Q: What does PBE0-D3(BJ)//ωB97X-D3(BJ) give for the GeI$_{3}$ + Cl⁺ + 2e⁻ channel in the electron ionization of gas-phase GeClI$_{3}$ (remark: not checked against measurements)?
A: The thermochemical reaction threshold ΔE(0 K) is 16.41 eV.

Q: What does a mean-field microkinetic model on RPBE//rev-vdW-DF2 (worse than guessing on published processes) give for thermal ALD of RhAl on Al/Rh-terminated RhAl(110) from RhF6, then Al(CH3CH(CH2)CH3)3 (doses: 10 Pa for 2 s then 100 Pa for 10 s, with 5 s purges) (remark: this model missed its lab check; saturation is unsure, as dense layers rebuild the surface; no growth of RhAl, with solid AlF3 favoured; that may be false, as this functional puts deposition too far uphill)?
A: The net growth per cycle (GPC) of Al at 100 °C is 0.00 atoms/nm², the net growth per cycle (GPC) of Rh at 100 °C is 0.00 atoms/nm², the net growth per cycle (GPC) of Al at 200 °C is 0.00 atoms/nm², the net growth per cycle (GPC) of Rh at 200 °C is 0.00 atoms/nm², the net growth per cycle (GPC) of Al at 300 °C is 0.00 atoms/nm² and the net growth per cycle (GPC) of Rh at 300 °C is 0.00 atoms/nm².

Q: What does r2SCAN-D4/SMD//B3LYP-D4 with 12 explicit outer waters give for the aqueous half-reaction [CrO2F2(H2O)] + H2O + 3 H⁺ + 3 e⁻ ⇌ [CrF2(OH)(H2O)3] (remark: the method's mean absolute error on like measurements is 0.30 V)?
A: The E⁰ vs. standard hydrogen electrode is 1.34 V.

Task: estimate the r2SCAN-D4//ωB97X-D3(BJ) result for the gas-phase dissociation InCl(OiPr) → InCl + OiPr (remark: not checked against measurements).
Answer: bond dissociation energy at 0 K 1.22 eV

Task: estimate the harmonic transition-state theory on rev-vdW-DF2 result for the reaction CH2C(O)O* + O* → CHC(O)O* + OH* on Ir(111) (remark: this method missed its lab check on barriers).
Answer: base-10 logarithm of the per-site forward rate constant in s⁻¹ at 200 °C and unit coverages -1.7, base-10 logarithm of the per-site forward rate constant in s⁻¹ at 300 °C and unit coverages 0.9, base-10 logarithm of the per-site forward rate constant in s⁻¹ at 400 °C and unit coverages 2.7 and log10(k$_{rev}$/s⁻¹) at 300 °C, per site at unit coverages 3.3

Task: estimate the HSE06 (partly with r2SCAN force constants) + T-matrix and Boltzmann transport result for a molybdenum atom occupying a gallium lattice site (Mo$_\text{Ga}$) in corundum-type Ga$_{2}$O$_{3}$ (+3 charge state, 1 × 10²⁰ defects per cm³, excluding scattering by free carriers, isotropic average) (remark: the same calculation in r2SCAN missed its lab check on dopants that give free carriers; the defect's scattering is probably a little low; the change in the bonds probably reaches beyond the atoms calculated).
Answer: k$_{L}$ (T = 200 K) 18.7 W/mK, k$_{L}$ (T = 400 K) 9.28 W/mK and k$_{L}$ (T = 600 K) 6.37 W/mK

Q: What does r2SCAN + Boltzmann transport with a constant mean free path give for Pd$_{2}$As (Cmc2$_{1}$, no. 36) (r²SCAN meta-GGA geometry, axes labelled b, c, a from longest to shortest) (remark: this method missed its lab check; the bands' parts of the mean Hall coefficient nearly cancel, so unequal scattering could change even its sign)?
A: The ordinary R$_{H}$ at 295 K (H ∥ a, low-field limit, negative if electron-like) is -10.6 ×10⁻¹⁰ m³/C, the ordinary R$_{H}$ (B ∥ b, B → 0, 295 K) is 1.05 ×10⁻¹⁰ m³/C, the ordinary Hall resistivity per unit field ρ$_{H}$/B at 295 K for weak B along c (negative for electron-like conduction) is 3.25 ×10⁻¹⁰ m³/C and the directional mean of the ordinary Hall coefficient for ω$_{cτ}$ ≪ 1 at 295 K (R$_{H}$ < 0 for electrons) is -2.09 ×10⁻¹⁰ m³/C.

Task: estimate the r2SCAN+rVV10 result for trisilylamine adsorbed on amorphous Si3N4 with 4.3 NH2 and 4.3 NH per nm² (undissociated, 0.86 molecules/nm²) (remark: one small patch, and a learned potential made the glass; the surface is metastable, as it has a lower form).
Answer: distortion energy of the surface on adsorption 0.05 eV, E$_{def}$(adsorbate) 0.20 eV, ΔE$_{int}$ of the deformed adsorbate and slab -0.94 eV and non-local van der Waals contribution to the adsorption energy -0.40 eV

Q: What does r²SCAN give for the iridium vacancy defect at the (011)-oriented surface of MnP-type IrSi terminated by silicon atoms (most stable bulk-truncated termination) (remark: this method missed its lab check on pure metals' adatoms; the perfect crystal would probably distort at 0 K; a lower path may exist; the crystal distorts easily, so it may depend on the cell; may not be converged with the cell's size)?
A: The ΔE$_{f}$ + ΔE$_{m}$ for diffusive transport along [100], stoichiometric crystal at 300 °C is 3.73 eV and the effective diffusion barrier across [100], formation energy plus migration barrier, stoichiometric crystal at 300 °C is 4.37 eV.

Q: What does ωB97M-V/SMD//B3LYP-D4 give for the intermediate for Ga-P bond breaking in wet etching of GaP by aqueous OH⁻ (cluster model Ga(OH)$_{2}$(H$_{2}$O)-PH$_{2}$) (6 further explicit waters, etchant at 1 mol/L, hydrolysis; at this point: with the bond broken and no new group other than water on the metal)?
A: The IAO charge on the central Ga atom is 1.36 e and the leaving-phosphorus IAO charge is -0.65 e.

Q: What does transition-state theory on HSE06-D3(BJ)//r2SCAN+rVV10 give for tetrakis(dimethylamido)hafnium adsorbed on a full inhibitor layer of butylphosphonic acid (bound by BuPO3H2 + OH* → PC4H10O3* + H2O; 5.4 per nm²) on a-Al$_{2}$O$_{3}$ slab with 7.2 surface OH per nm² (simulation cell cross-section 1.11 nm²) (remark: not checked against measurements; one patch of a glass that a learned potential made; the reference layer relaxed to a lower form; the slab has a lower form; with estimated vibrations)?
A: The log10 of the first-order rate constant for molecular desorption in s⁻¹ at 150 °C is 12.5.

Task: estimate the LAK on r2SCAN geometries result for an O atom (bonded to 2 In and 2 Ga; 3.96 Å from the defect) at interstitial H (charge -1; as a hydroxyl; nearest metals Ga at 2.5 Å, Ga at 2.6 Å, Zn at 2.6 Å, In at 2.7 Å and Ga at 2.8 Å) in amorphous InGaZnO4 (cooled at 270 K/ps) (remark: such values missed their lab check; a learned potential made the glass; it may ionize in a larger cell; metals trap two of the electrons, and in HSE06 such forms are almost never as stable as charge +1; includes a lasting rearrangement of the glass).
Answer: ¹⁷O quadrupolar coupling constant C_Q 5.14 MHz

Q: What does r2SCAN-D4//ωB97X-D3(BJ) give for the product adduct in the gas-phase ligand-exchange reaction of HfF$_{4}$ with Si$_{2}$H$_{6}$ to give HfHF$_{3}$ and SiH$_{3}$SiH$_{2}$F (singlet state) (remark: not checked against measurements)?
A: The H − H(separated reactants) at 298 K is 61.5 kJ/mol.

Q: What does LAK on r2SCAN geometries give for an O atom (bonded to 1 In and 2 Ga; 3.50 Å from the defect) at interstitial H (charge -1; as a hydroxyl; nearest metals Zn at 2.5 Å, Zn at 2.5 Å, Zn at 2.5 Å, Ga at 3.2 Å and Ga at 3.2 Å) in amorphous multicomponent oxide with In, Ga and Zn cations in a mole ratio of 1:2:1 (remark: such values missed their lab check; a learned potential made the glass; metals trap two of the electrons, and in HSE06 such forms are almost never as stable as charge +1; includes a lasting rearrangement of the glass)?
A: The ¹⁷O quadrupolar coupling constant C_Q is 6.07 MHz.

Q: What does optB88-vdW//rev-vdW-DF2 give for the reaction Ru(cymene)* → Ru(cyclo[C(C(CH3)2)CHCHC(CH3)CHCH])* + H* on Ru(0001) (cymene: p-cymene) (remark: the same calculation in rev-vdW-DF2 missed its lab check)?
A: The energy barrier for the surface reaction from the adsorbed initial state is 1.03 eV.

Task: estimate the HSE06 on r2SCAN geometries result for an O atom (bonded to 2 In and 2 Zn; 3.37 Å from the defect) at interstitial H (charge -1; as a hydroxyl; nearest metals Zn at 2.3 Å, Zn at 2.6 Å, Zn at 2.6 Å, Zn at 2.6 Å and Zn at 2.7 Å) in amorphous In-Zn oxide (In:Zn = 1:2) (remark: such values missed their lab check; a learned potential made the glass; it may ionize in a larger cell; metals trap two of the electrons, and in HSE06 such forms are almost never as stable as charge +1).
Answer: ¹⁷O quadrupolar coupling constant C_Q 1.50 MHz

Q: What does RPBE + transition-state theory with a kT/h prefactor give for O vacancy near the amorphous HfO$_{2}$/amorphous InGaZn$_{4}$O$_{7}$ interface (0.8 Å into the amorphous HfO2 from interface 2, total charge 0, reaction: the O vacancy + H2 → 2 H on its cations) (remark: one path at one site in one model; not checked against measurements)?
A: The base-10 logarithm of the reverse rate constant (s⁻¹) including zero-point energy at 125 °C is 8.9 and the base-10 logarithm of the reverse rate constant (s⁻¹) including zero-point energy at 400 °C is 10.8.

Q: What does scalar-relativistic r2SCAN give for the H–Y pair (neutral atoms, isolated) (lowest electronic state located, positive if the negative end points away from Y)?
A: The dipole moment at a separation of 1.2 Å is 0.92 D, the dipole moment at a separation of 1.3 Å is 0.87 D, the dipole moment at a separation of 1.4 Å is 0.88 D and the dipole moment at a separation of 1.5 Å is 0.95 D.

Task: estimate the r²SCAN result for the Mg_Cu + N_i defect complex in Cu (Fm$\bar{3}$m, no. 225) (supercell of 108 sites, pair distance 4.05 Å, 1 shared host neighbour, N with 6 neighbouring Cu).
Answer: excess relaxation volume of the pair over the two separated defects combined 0.4 Å3, largest displacement among the host lattice atoms 0.15 Å, QTAIM atomic charge q(Mg) 1.53 e, d$_{min}$(Mg-Cu) 2.53 Å, displacement of Mg from the ideal lattice site 0.03 Å and QTAIM atomic charge q(N) -1.21 e

Task: estimate the harmonic transition-state theory on RPBE//rev-vdW-DF2 result for the reaction MoCl* → Mo* + Cl* on Mo(111).
Answer: log₁₀ of the forward rate constant k$_{f}$ (s⁻¹) at 200 °C 7.1, log₁₀ of the forward rate constant k$_{f}$ (s⁻¹) at 300 °C 8.1, log₁₀ of the forward rate constant k$_{f}$ (s⁻¹) at 400 °C 8.7 and log10(k$_{rev}$/s⁻¹) at 300 °C, per site at unit coverages 9.8

Q: What does r2SCAN+rVV10 give for SiH$_{4}$ on α-cristobalite SiO$_{2}$ (101) with 4.9 CH$_{3}$ groups bonded to Si per square nanometre (undissociated, 0.61 molecules/nm²)?
A: The Q$_{Bader}$(adsorbate), net is 0.01 e and the vacuum level shift upon adsorption is 0.04 eV.

Q: What does r2SCAN+rVV10 give for a Hf atom (in C6H18HfN3; bonded to 3 N, and to 2 O of the surface) of the adsorbed product of the step Hf(NMe2)4 → Hf(NMe2)3* + NMe2* on clean (0001) surface of hexagonal La$_{2}$O$_{3}$ (at a coverage of 0.83/nm²) (remark: the product may have lower forms)?
A: The shortest Hf–N bond length is 2.08 Å, the Hf-N bond length (max) is 2.16 Å, the closest Hf–O contact distance to the surface is 1.97 Å, the distance from Hf to the farthest surface O atom bonded to it is 2.19 Å and the perpendicular height above the outermost heavy atom of the adsorbate-free substrate is 2.3 Å.

Task: estimate the r2SCAN + Boltzmann transport with a constant relaxation time result for rutile-type IrO$_{2}$ (DFT-r2SCAN optimised crystal structure) (remark: this method missed its lab check on Hall coefficients for a constant mean free path).
Answer: ordinary R$_{H}$ at 295 K (H ∥ a, low-field limit, negative if electron-like) 2.49 ×10⁻¹⁰ m³/C, ordinary Hall resistivity per unit field ρ$_{H}$/B at 295 K for weak B along c (negative for electron-like conduction) -1.09 ×10⁻¹⁰ m³/C and directional mean of the ordinary Hall coefficient for ω$_{cτ}$ ≪ 1 at 295 K (R$_{H}$ < 0 for electrons) 1.30 ×10⁻¹⁰ m³/C

Q: What does HSE06 give for O vacancy near the amorphous ZrO$_{2}$/amorphous Al$_{2}$O$_{3}$ interface (distance to interface 2 = 0.3 Å, in a-Al$_{2}$O$_{3}$, nearest neighbors 1 × Al, 2 × Zr) (remark: one site in one model; the defect moves or rebonds away from this site; not converged with the cell's size; a lower structure may be missing; this method missed its lab check; includes rebonding)?
A: The 1D configuration coordinate offset ΔQ, charge states +2/0 is 16.7 amu^½ Å.

Q: What does rev-vdW-DF2 give for SiCl* + H* → HCl* + Si* on the silicon-terminated (112) surface of tetragonal WSi$_{2}$?
A: The breaking Si-Cl bond distance at the TS is 2.89 Å, the d$_{TS}$(Cl-H), forming bond is 1.54 Å, the magnitude of the TS imaginary frequency with the slab atoms held fixed is 533 cm⁻¹, the q$_{ads}$(TS), net Bader charge is -0.14 e and the change in forward activation energy on including zero-point energy is -0.13 eV.

Q: What does PBEsol give for wurtzite AlN with Mg on 25% of the cation sites and Ta on 12.5% of the cation sites ((0001) film at -2% biaxial strain, one quasi-random Al30Mg12Ta6N48 cell, lowest unconstrained path found for polarization reversal in 48 formula units) (remark: not checked against measurements)?
A: The ferroelectric switching energy barrier is 64.0 meV per formula unit.

Task: estimate the scalar-relativistic Hartree-Fock result for the Mo–Pb pair (neutral atoms, isolated) (most stable electronic state found, E = 0 for the dissociated atoms) (remark: not checked against measurements; lacks spin-orbit coupling, which matters here).
Answer: E$_{int}$ at R = 1.1 Å 196.9 eV, E$_{int}$ at R = 1.2 Å 133.2 eV, E$_{int}$ at R = 1.3 Å 91.95 eV, E$_{int}$ at R = 1.4 Å 63.91 eV, E$_{int}$ at R = 1.5 Å 44.39 eV and E$_{int}$ at R = 1.6 Å 30.27 eV

Task: estimate the vdW-DF2 result for butanal adsorbed on bare TiN(100) (undissociated, 0.86 molecules/nm²).
Answer: shortest bond from adsorbate O to surface Ti 1.85 Å

Q: What does r2SCAN + a Boltzmann size-effect model give for WAlB (Cmcm, no. 63) (J ∥ [10$\bar{1}$] on (101), single crystal, Fuchs-Sondheimer-type diffuse surfaces with p = 0) (remark: not checked against measurements; its bulk resistivity comes from a calculation that missed its lab check)?
A: The square-wire resistivity at 295 K and 5 nm linewidth is 42.7 μΩ-cm, the square-wire resistivity at 295 K and 10 nm linewidth is 29.6 μΩ-cm and the square-wire resistivity at 295 K and 20 nm linewidth is 22.6 μΩ-cm.

Task: estimate the HISS result for a phosphorus atom occupying an oxygen lattice site (P$_\text{O}$) in monoclinic HfO$_{2}$ (P2$_{1}$/c, no. 14) (3-coordinate O site, mean O–Hf bond length 2.08 Å, spin-only moments 0 μB (charge +5) and 1 μB (charge +4), charge +4 in a higher-lying local minimum) (remark: it has rearranged away from the named sites; one charge is never the lowest (negative U); an unsure charge correction; the host also self-traps holes; such values missed their lab check).
Answer: emission FWHM at 0 K for hole capture in charge state +4 0.57 eV

Q: What does B2GP-PLYP-D3(BJ)//ωB97X-D3(BJ) give for the gas-phase dissociative ionization e⁻ + RuCpCl(CO) → RuCpCl⁺ + CO + 2 e⁻ (remark: not checked against measurements)?
A: The thermochemical reaction threshold ΔE(0 K) is 9.31 eV.

Task: estimate the ωB97M-V/C-PCM//B3LYP-D4 result for the aqueous cleavage of the Si-H bond of SiH(SiH3)2-H (a cluster model of silicon) by OH⁻ (6 further explicit waters, etchant at 1 mol/L, associative path) (remark: this method missed its lab check).
Answer: activation free energy at 25 °C (largest rise from the reactants or any earlier minimum) 73.7 kJ/mol and log10 of the pseudo-first-order Eyring rate constant per bond in s⁻¹ at 25 °C and 1 mol/L etchant -0.1